Simulation summary

water-solvated In(OH)2(H2O)-NHIn(OH)2(H2O), reactant, before attack at the bond written as a dash by B3LYP-D4/C-PCM → In-N distance (bond to the leaving group) 2.187 Å